DFT results

* Ni₄GaGe₃(100) (Cm), no spin: r²SCAN surface energy σ 1.26 J/m²
* Ba₂SrTi₂O₇ (I4/mmm): r²SCAN+rVV10 heat of formation -3.42 eV atom⁻¹
* Fe2Co5Al (Pbam), (201) surface: r²SCAN surface energy σ 2.42 J/m²
* Th₄Pd₁₅Tl (P4/mmm): r²SCAN G 57 GPa, modulus of elasticity in tension 151 GPa
* Sr₃Al₃N₅ (P-1): r²SCAN atomic volume 14.7 A^3/atom
* La2Cu5Zn12 (R-3m): r²SCAN+rVV10 atomic volume 15.4 A^3/atom
* Sr2BiV3O11 (P-1), (001) surface: the study of adsorption in HSE06+D4 (starting from r²SCAN's structures) ΔE_H* (HSE06+D4) -0.25 eV
* Ba₃NiO₄(0001) (R-3c): r²SCAN (remark: with the H2O split) cation-site H₂O adsorption energy -2.60 eV
* BaSrHfSnO6 (F-43m): r²SCAN heat of formation -3.06 eV atom⁻¹
* CsLuCdSe₃ (Cmcm): r²SCAN+rVV10 mass per unit volume 6.02 g cm⁻³, formation energy with respect to competing phases 6 meV per atom, cohesive energy per atom 4.02 eV atom⁻¹
* AgHg₂InSe₄ (Cm): HSE computed direct band gap 0.21 eV, computed band gap in the presence of spin-orbit coupling 0.19 eV
* CuHg₂GaSe₄ (I-42m): r²SCAN+rVV10 crystal elongation from the Wulff construction 1, degree of flatness of the equilibrium particle shape 1.1, relative area of the most exposed facet family in the Wulff construction 43 %, weighted surface energy γ̄ (Wulff shape) 0.40 J/m², formation energy of a 5-nanometer particle -0.301 eV atom⁻¹, sphericity (Wulff construction) 0.93